DFT results

Formula & Space group & System & Method & Result \\
\hline
Li3AcAs2 & P-3m1 & - & PBEsol & reciprocal of the direction-averaged inverse hole effective mass 0.348 mₑ; Hill shear modulus 38.77 GPa; Young's modulus (Voigt–Reuss–Hill average) 92.84 GPa; elastic constant C$_{11}$ 108.6 GPa; elastic constant C$_{12}$ 18.09 GPa \\
trigonal I1 O6 Pb1 Sc1 & P312 & - & r2SCAN+rVV10 & reciprocal of the direction-averaged inverse hole effective mass 0.675 mₑ \\
trigonal Co1 Cs1 H6 Zn1 & P312 & at 3 GPa & PBEsol & reciprocal of the direction-averaged inverse hole effective mass 1.805 mₑ \\
monoclinic As4 B1 Ga1 K6 & C2 & - & PBEsol & reciprocal of the direction-averaged inverse hole effective mass 1.209 mₑ \\